Calculated properties

BEEF-vdW predicts that rhombohedral strontium bismuth titanium oxide SrBi2TiO6 (R3, no. 146) has an average electron effective mass of 1.94 m_0. rev-vdW-DF2 predicts that monoclinic thallium zinc iodide TlZnI3 (C2/m, no. 12) has an average electron effective mass of 0.39 m_0. DFT (r2SCAN) gives monoclinic ordered Ga0.375Al0.625P0.125As0.875 (Pm, no. 6) (on the lattice of In3Al5PAs7) an average electron effective mass of 0.10 m_0. DFT (r2SCAN) predicts that cubic zirconium manganese rhodium germanide ZrMnRhGe (F-43m, no. 216) has an average electron effective mass of 1.69 m_0. DFT (r2SCAN) gives triclinic ordered Mg0.8Zn0.2S0.2Se0.8 (P1, no. 1) (-1% uniaxial strain along [001]) an average electron effective mass of 0.21 m_0. In the lab, unstrained CdAs2 (I4122) shows an electron mass of 0.2 m_e. HLE17 gives CdAs2 (I4122) (+1.6% biaxial strain in the (100) plane) (remark: doubtful) an average electron effective mass of 0.22 m_0. DFT (PBEsol) predicts that rhombohedral NaLiGeTeO6 (R3, no. 146) (+2% biaxial strain in the (0001) plane) has an average electron effective mass of 0.46 m_0. HISS predicts that Sr2AsBr (R-3m) (on the lattice of Sr2AsCl) has an average electron effective mass of 0.40 m_0. hybrid DFT (HSE06) gives monoclinic Mg6Te5Se (C2/m, no. 12) (+2.4% shear strain between [001] and [010]) (remark: doubtful) an average electron effective mass of 0.23 m_0. TASK gives rhombohedral yttrium tungsten oxide Y6WO12 (R-3, no. 148) (+2% uniaxial strain along [0001]) (remark: doubtful) an average electron effective mass of 7.47 m_0. DFT (PBEsol) gives monoclinic lead titanium oxide PbTi4O9 (C2, no. 5) an average electron effective mass of 3.89 m_0. MS-PBEl gives monoclinic Ba2BiSb3S8 (Cm, no. 8) an average electron effective mass of 0.28 m_0. r2SCAN+D3(BJ) predicts that tetragonal sodium lanthanum bismuth chloride Na2La2BiCl5 (I4/mmm, no. 139) has an average electron effective mass of 0.19 m_0. DFT (LDA) gives tetragonal potassium tungsten oxide K4WO5 (I4, no. 79) (-1% biaxial strain in the (110) plane) an average electron effective mass of 0.67 m_0. rVV10 predicts that CH8N4O4Se (P-1) has an average electron effective mass of 1.03 m_0. DFT (LDA) gives Pb3CdTe4 (Amm2) an average electron effective mass of 0.37 m_0. DFT (PBEsol) predicts that a sheet of ordered PbSe0.75Te0.25 (remark: doubtful) has an average electron effective mass of 0.12 m_0. PBEsol+D3(BJ) predicts that tetragonal BaSr2AlO4F (I4/mcm, no. 140) (-2.4% biaxial strain in the (110) plane) has an average electron effective mass of 1.18 m_0. PBEsol+D3(BJ) gives CdHg3Mg4S2Se6 (Cm) (+2% uniaxial strain along [010]) an average electron effective mass of 0.08 m_0. hybrid DFT (HSE06) predicts that AgGaS2 (P3m1) (+3% uniaxial strain along [11-20], other dimensions held) (remark: doubtful: the cells may differ in a second way, such as a distortion that only some of them made, so their differences needn't come from the stated change) has an average electron effective mass of 0.43 m_0. DFT (r2SCAN) predicts that tetragonal BaBiSe2F (P4/nmm, no. 129) has an average electron effective mass of 0.16 m_0. hybrid DFT (HSE06) gives triclinic ScSeTe (P-1, no. 2) an average electron effective mass of 0.43 m_0. AM05 predicts that monoclinic Cd6S2SeTe3 (Cm, no. 8) (-2% biaxial strain in the (001) plane) has an average electron effective mass of 0.07 m_0. HSE06+D3 gives monoclinic C5H5Cl3Zr (P21/m, no. 11) (at 1.5 GPa) an average electron effective mass of 2.12 m_0. DFT (r2SCAN) predicts that cubic LiTiIrSn intermetallic (F-43m, no. 216) (on the lattice of LiHfIrSn) has an average electron effective mass of 0.94 m_0. hybrid DFT (HSE06) gives TlInF6 (R-3) (remark: doubtful: it relaxed to a cell whose proportions differ from the given one's by over 8%) an average electron effective mass of 0.50 m_0. LAK gives orthorhombic bismuth niobate (BiNbO4) (Cmc21, no. 36) (+2% uniaxial strain along [010]) (remark: doubtful) an average electron effective mass of 1.09 m_0. TPSS gives orthorhombic cesium gallium telluride CsGaTe2 (Ama2, no. 40) an average electron effective mass of 0.82 m_0. optB88-vdW predicts that C6H5ClN2 (P-1) (remark: doubtful) has an average electron effective mass of 7.53 m_0. WC predicts that tetragonal LiIn3P2Te2 (P-4m2, no. 115) has an average electron effective mass of 0.09 m_0. rSCAN predicts that tetragonal caesium niobate (CsNbO3) (P4mm, no. 99) (remark: doubtful) has an average electron effective mass of 0.53 m_0. r2SCAN+D3(BJ) predicts that triclinic PdTe2Br6 (P-1, no. 2) (at 2 GPa) has an average electron effective mass of 0.50 m_0.